Calculated properties

Compound  Case  Method  Effective coordination number of N  Mean bond length at N sites [Å]
layered hexagonal (held flat) Al0.75Sc0.25N with La on 2.08% of the cation sites  stress-free, one quasi-random Al35Sc12LaN48 cell  r2SCAN+rVV10  4.5  2.001
wurtzite AlN with Mg on 16.7% of the cation sites and Ti on 16.7% of the cation sites  (0001) film at 0% biaxial strain, one quasi-random Al32Mg8Ti8N48 cell  r2SCAN+rVV10  3.8  1.915